DFT results

| formula | space group | system | functional | remark | net spin moment of the cell [μB] | largest spin moment on one atom [μB] |
|---|---|---|---|---|---|---|
| Cd2SnO4 | C2/m | neutral Cd-on-Sn antisite, 28-atom cell | AM05 | doubtful: the moment doesn't fit the electron count, so bands are partly filled on this k-mesh | 1.034 | 0.091 |
| GaAl4B3N8 | Cm | neutral vacant aluminum site (Va(Al)) (site 4 of 4), 32-atom supercell | SOGGA11 | doubtful: the moment doesn't fit the electron count, so bands are partly filled on this k-mesh | 2.049 | 0.559 |